DFT results

At the r2SCAN+U level, the (100) surface of ferric titanate (C2/c) (O termination above Fe, O and TiO, from the bulk band edges) shows an ionization potential of 6.87 eV.
At the hybrid DFT (HSE06) level, the (021) surface of alpha-PbO2-type germanium dioxide (O termination above O and Ge, from the bulk band edges) shows an ionization potential of 9.64 eV.
At the hybrid DFT (HSE06) level, the (010) surface of Ba4GeSiS8 (Pmc2_1) (Ba termination above 2 S, from the bulk band edges) shows an ionization potential of 5.19 eV.
According to r2SCAN+rVV10, the (011) surface of Sb2F7 (P21/m) (ending in 2 F over F, from the bulk band edges) has an ionization potential of 8.61 eV.
According to hybrid DFT (HSE06), the (001) surface of Tb2Ti2O5S2 (I4/mmm) (S termination above Tb, from the bulk band edges) (remark: 4f levels left out) has an ionization potential of 6.83 eV.
At the DFT (r2SCAN) level, the (110) surface of α-MgH2 (P42/mnm) (ending in H over Mg2H2, from the bulk band edges) shows an ionization potential of 6.89 eV.
At the hybrid DFT (HSE06) level, the (001) surface of tetragonal Ru2Ge3 (Ru termination above 2 Ge, from the bulk band edges) shows an ionization potential of 3.79 eV.
According to hybrid DFT (HSE06), the (100) surface of beta-lead(II) oxide (Pb termination above O, from the bulk band edges) has an ionization potential of 5.27 eV.